{"formula": "Tl2GeF4", "sg": "Fmm2", "xc": "r2SCAN shifted to the HSE06 gap", "lowest photon energy with direct absorption coefficient α_dir ≥ 1 μm⁻¹ [eV]": 3.92, "calculated excess of the optical onset over the energy gap [eV]": 0.40, "lowest photon energy with direct absorption coefficient α_dir ≥ 10 μm⁻¹ [eV]": 4.41, "linear absorption coefficient (direct transitions, 589 nm) [per μm]": 0.00, "ideal solar cell efficiency η (thickness L = 0.5 μm, direct absorption) [%]": 0.1}
{"formula": "magnesium aluminum chromium sulfide Mg2AlCr3S8", "sg": "R-3m", "xc": "r2SCAN shifted to the HSE06 gap", "lowest photon energy with direct absorption coefficient α_dir ≥ 1 μm⁻¹ [eV]": 3.14, "calculated excess of the optical onset over the energy gap [eV]": 0.31, "lowest photon energy with direct absorption coefficient α_dir ≥ 10 μm⁻¹ [eV]": 3.21, "linear absorption coefficient (direct transitions, 589 nm) [per μm]": 0.00, "ideal solar cell efficiency η (thickness L = 0.5 μm, direct absorption) [%]": 2.8}
{"formula": "RbCuMgS2", "sg": "Cmme", "xc": "r2SCAN+rVV10 shifted to the HSE06 gap", "lowest photon energy with direct absorption coefficient α_dir ≥ 1 μm⁻¹ [eV]": 3.57, "calculated excess of the optical onset over the energy gap [eV]": 0.15, "lowest photon energy with direct absorption coefficient α_dir ≥ 10 μm⁻¹ [eV]": 4.40, "linear absorption coefficient (direct transitions, 589 nm) [per μm]": 0.00, "ideal solar cell efficiency η (thickness L = 0.5 μm, direct absorption) [%]": 1.0}
{"formula": "copper aluminum bromide CuAlBr4", "sg": "P-42c", "xc": "r2SCAN+rVV10 shifted to the HSE06 gap", "lowest photon energy with direct absorption coefficient α_dir ≥ 1 μm⁻¹ [eV]": 4.18, "calculated excess of the optical onset over the energy gap [eV]": 0.18, "lowest photon energy with direct absorption coefficient α_dir ≥ 10 μm⁻¹ [eV]": 5.26, "linear absorption coefficient (direct transitions, 589 nm) [per μm]": 0.00, "ideal solar cell efficiency η (thickness L = 0.5 μm, direct absorption) [%]": 0.0}
{"formula": "RaGeTeO6", "sg": "P-6c2", "xc": "r2SCAN shifted to the HSE06 gap", "lowest photon energy with direct absorption coefficient α_dir ≥ 1 μm⁻¹ [eV]": 5.31, "calculated excess of the optical onset over the energy gap [eV]": 0.63, "lowest photon energy with direct absorption coefficient α_dir ≥ 10 μm⁻¹ [eV]": 5.76, "linear absorption coefficient (direct transitions, 589 nm) [per μm]": 0.00, "ideal solar cell efficiency η (thickness L = 0.5 μm, direct absorption) [%]": 0.0}
{"formula": "Ba2PbThO6", "sg": "P21/c", "xc": "r2SCAN shifted to the HSE06 gap", "lowest photon energy with direct absorption coefficient α_dir ≥ 1 μm⁻¹ [eV]": 4.28, "calculated excess of the optical onset over the energy gap [eV]": 0.67, "lowest photon energy with direct absorption coefficient α_dir ≥ 10 μm⁻¹ [eV]": 4.38, "linear absorption coefficient (direct transitions, 589 nm) [per μm]": 0.00, "ideal solar cell efficiency η (thickness L = 0.5 μm, direct absorption) [%]": 0.0}
{"formula": "Y(OH)2F", "sg": "P21/m", "xc": "r2SCAN shifted to the HSE06 gap", "lowest photon energy with direct absorption coefficient α_dir ≥ 1 μm⁻¹ [eV]": 6.55, "calculated excess of the optical onset over the energy gap [eV]": 0.06, "lowest photon energy with direct absorption coefficient α_dir ≥ 10 μm⁻¹ [eV]": 8.54, "linear absorption coefficient (direct transitions, 589 nm) [per μm]": 0.00, "ideal solar cell efficiency η (thickness L = 0.5 μm, direct absorption) [%]": 0.0}
{"formula": "M'-fergusonite HoTaO4", "xc": "r2SCAN shifted to the HSE06 gap", "remark": "4f levels left out", "lowest photon energy with direct absorption coefficient α_dir ≥ 1 μm⁻¹ [eV]": 6.14, "calculated excess of the optical onset over the energy gap [eV]": 0.44, "lowest photon energy with direct absorption coefficient α_dir ≥ 10 μm⁻¹ [eV]": 6.36, "linear absorption coefficient (direct transitions, 589 nm) [per μm]": 0.00, "ideal solar cell efficiency η (thickness L = 0.5 μm, direct absorption) [%]": 0.0}
{"formula": "Rb3ReH8", "sg": "I-42m", "xc": "r2SCAN shifted to the HSE06 gap", "lowest photon energy with direct absorption coefficient α_dir ≥ 1 μm⁻¹ [eV]": 3.50, "calculated excess of the optical onset over the energy gap [eV]": 0.26, "lowest photon energy with direct absorption coefficient α_dir ≥ 10 μm⁻¹ [eV]": 4.19, "linear absorption coefficient (direct transitions, 589 nm) [per μm]": 0.00, "ideal solar cell efficiency η (thickness L = 0.5 μm, direct absorption) [%]": 1.0}
{"formula": "rubidium gallium chloride Rb4GaCl5", "sg": "I4", "xc": "r2SCAN+rVV10 shifted to the HSE06 gap", "lowest photon energy with direct absorption coefficient α_dir ≥ 1 μm⁻¹ [eV]": 4.82, "calculated excess of the optical onset over the energy gap [eV]": 0.02, "lowest photon energy with direct absorption coefficient α_dir ≥ 10 μm⁻¹ [eV]": 4.82, "linear absorption coefficient (direct transitions, 589 nm) [per μm]": 0.00, "ideal solar cell efficiency η (thickness L = 0.5 μm, direct absorption) [%]": 0.0}
{"formula": "NpI2F", "sg": "R3m", "xc": "r2SCAN+rVV10 shifted to the HSE06 gap", "lowest photon energy with direct absorption coefficient α_dir ≥ 1 μm⁻¹ [eV]": 2.93, "calculated excess of the optical onset over the energy gap [eV]": 0.01, "lowest photon energy with direct absorption coefficient α_dir ≥ 10 μm⁻¹ [eV]": 3.08, "linear absorption coefficient (direct transitions, 589 nm) [per μm]": 0.00, "ideal solar cell efficiency η (thickness L = 0.5 μm, direct absorption) [%]": 5.1}
{"formula": "iron tantalum oxide FeTaO4", "sg": "P2/c", "xc": "r2SCAN+U shifted to the HSE06 gap", "lowest photon energy with direct absorption coefficient α_dir ≥ 1 μm⁻¹ [eV]": 3.73, "calculated excess of the optical onset over the energy gap [eV]": 0.09, "lowest photon energy with direct absorption coefficient α_dir ≥ 10 μm⁻¹ [eV]": 4.08, "linear absorption coefficient (direct transitions, 589 nm) [per μm]": 0.00, "ideal solar cell efficiency η (thickness L = 0.5 μm, direct absorption) [%]": 0.5}
{"formula": "LiCaBiF6", "sg": "P-31c", "xc": "r2SCAN shifted to the HSE06 gap with spin–orbit coupling", "lowest photon energy with direct absorption coefficient α_dir ≥ 1 μm⁻¹ [eV]": 5.62, "calculated excess of the optical onset over the energy gap [eV]": 0.01, "lowest photon energy with direct absorption coefficient α_dir ≥ 10 μm⁻¹ [eV]": 5.67, "linear absorption coefficient (direct transitions, 589 nm) [per μm]": 0.00, "ideal solar cell efficiency η (thickness L = 0.5 μm, direct absorption) [%]": 0.0}
{"formula": "RbLi2Cd2F7", "sg": "I4/mmm", "xc": "r2SCAN shifted to the HSE06 gap", "lowest photon energy with direct absorption coefficient α_dir ≥ 1 μm⁻¹ [eV]": 7.05, "calculated excess of the optical onset over the energy gap [eV]": 1.61, "lowest photon energy with direct absorption coefficient α_dir ≥ 10 μm⁻¹ [eV]": 7.49, "linear absorption coefficient (direct transitions, 589 nm) [per μm]": 0.00, "ideal solar cell efficiency η (thickness L = 0.5 μm, direct absorption) [%]": 0.0}
{"formula": "cesium potassium protactinium bromide CsKPaBr6", "sg": "P-31c", "xc": "r2SCAN+rVV10 shifted to the HSE06 gap", "lowest photon energy with direct absorption coefficient α_dir ≥ 1 μm⁻¹ [eV]": 4.80, "calculated excess of the optical onset over the energy gap [eV]": 1.40, "lowest photon energy with direct absorption coefficient α_dir ≥ 10 μm⁻¹ [eV]": 5.89, "linear absorption coefficient (direct transitions, 589 nm) [per μm]": 0.00, "ideal solar cell efficiency η (thickness L = 0.5 μm, direct absorption) [%]": 0.0}
{"formula": "RbGa3P6O20", "sg": "C2221", "xc": "r2SCAN shifted to the HSE06 gap", "lowest photon energy with direct absorption coefficient α_dir ≥ 1 μm⁻¹ [eV]": 7.67, "calculated excess of the optical onset over the energy gap [eV]": 0.82, "lowest photon energy with direct absorption coefficient α_dir ≥ 10 μm⁻¹ [eV]": 8.52, "linear absorption coefficient (direct transitions, 589 nm) [per μm]": 0.00, "ideal solar cell efficiency η (thickness L = 0.5 μm, direct absorption) [%]": 0.0}
{"formula": "Ba2Y(CO3)2F3", "sg": "Pbcn", "xc": "r2SCAN shifted to the HSE06 gap", "lowest photon energy with direct absorption coefficient α_dir ≥ 1 μm⁻¹ [eV]": 7.74, "calculated excess of the optical onset over the energy gap [eV]": 0.37, "lowest photon energy with direct absorption coefficient α_dir ≥ 10 μm⁻¹ [eV]": 8.18, "linear absorption coefficient (direct transitions, 589 nm) [per μm]": 0.00, "ideal solar cell efficiency η (thickness L = 0.5 μm, direct absorption) [%]": 0.0}
{"formula": "K3NbO(HF2)F5", "sg": "C2/c", "xc": "r2SCAN shifted to the HSE06 gap", "lowest photon energy with direct absorption coefficient α_dir ≥ 1 μm⁻¹ [eV]": 6.58, "calculated excess of the optical onset over the energy gap [eV]": 0.27, "lowest photon energy with direct absorption coefficient α_dir ≥ 10 μm⁻¹ [eV]": 7.47, "linear absorption coefficient (direct transitions, 589 nm) [per μm]": 0.00, "ideal solar cell efficiency η (thickness L = 0.5 μm, direct absorption) [%]": 0.0}
{"formula": "beta-Tl2TeO3", "xc": "r2SCAN+rVV10 shifted to the HSE06 gap", "lowest photon energy with direct absorption coefficient α_dir ≥ 1 μm⁻¹ [eV]": 3.21, "calculated excess of the optical onset over the energy gap [eV]": 0.11, "lowest photon energy with direct absorption coefficient α_dir ≥ 10 μm⁻¹ [eV]": 3.61, "linear absorption coefficient (direct transitions, 589 nm) [per μm]": 0.00, "ideal solar cell efficiency η (thickness L = 0.5 μm, direct absorption) [%]": 2.8}
{"formula": "RbCr(CO3)2", "sg": "R-3", "xc": "r2SCAN+U shifted to the HSE06 gap", "lowest photon energy with direct absorption coefficient α_dir ≥ 1 μm⁻¹ [eV]": 4.78, "calculated excess of the optical onset over the energy gap [eV]": 0.09, "lowest photon energy with direct absorption coefficient α_dir ≥ 10 μm⁻¹ [eV]": 4.84, "linear absorption coefficient (direct transitions, 589 nm) [per μm]": 0.00, "ideal solar cell efficiency η (thickness L = 0.5 μm, direct absorption) [%]": 0.0}
{"formula": "C32H20Cl4Cu2N2O8", "sg": "C2/m", "xc": "r2SCAN+rVV10 shifted to the HSE06 gap", "lowest photon energy with direct absorption coefficient α_dir ≥ 1 μm⁻¹ [eV]": 4.45, "calculated excess of the optical onset over the energy gap [eV]": 0.56, "lowest photon energy with direct absorption coefficient α_dir ≥ 10 μm⁻¹ [eV]": 5.08, "linear absorption coefficient (direct transitions, 589 nm) [per μm]": 0.00, "ideal solar cell efficiency η (thickness L = 0.5 μm, direct absorption) [%]": 0.0}
{"formula": "MgCrO(PO4)", "sg": "C2/c", "xc": "r2SCAN+U shifted to the HSE06 gap", "lowest photon energy with direct absorption coefficient α_dir ≥ 1 μm⁻¹ [eV]": 4.14, "calculated excess of the optical onset over the energy gap [eV]": 0.13, "lowest photon energy with direct absorption coefficient α_dir ≥ 10 μm⁻¹ [eV]": 5.86, "linear absorption coefficient (direct transitions, 589 nm) [per μm]": 0.00, "ideal solar cell efficiency η (thickness L = 0.5 μm, direct absorption) [%]": 0.0}
{"formula": "LiLa5Si4ON10", "sg": "P1", "xc": "r2SCAN shifted to the HSE06 gap", "lowest photon energy with direct absorption coefficient α_dir ≥ 1 μm⁻¹ [eV]": 3.58, "calculated excess of the optical onset over the energy gap [eV]": 0.17, "lowest photon energy with direct absorption coefficient α_dir ≥ 10 μm⁻¹ [eV]": 4.03, "linear absorption coefficient (direct transitions, 589 nm) [per μm]": 0.00, "ideal solar cell efficiency η (thickness L = 0.5 μm, direct absorption) [%]": 1.0}
{"formula": "SrMoO3(SeO3)", "sg": "P-1", "xc": "r2SCAN shifted to the HSE06 gap", "lowest photon energy with direct absorption coefficient α_dir ≥ 1 μm⁻¹ [eV]": 3.73, "calculated excess of the optical onset over the energy gap [eV]": 0.12, "lowest photon energy with direct absorption coefficient α_dir ≥ 10 μm⁻¹ [eV]": 4.34, "linear absorption coefficient (direct transitions, 589 nm) [per μm]": 0.00, "ideal solar cell efficiency η (thickness L = 0.5 μm, direct absorption) [%]": 0.4}